AcAu5In intermetallic [I-4m2, No. 119]
functional: isotropic Eliashberg theory in PBEsol
superconducting temperature by isotropic Eliashberg theory: 0.5 K

Y2AsTe3 [P-4m2]
functional: isotropic Eliashberg theory in PBEsol
superconducting temperature by isotropic Eliashberg theory: 0.0 K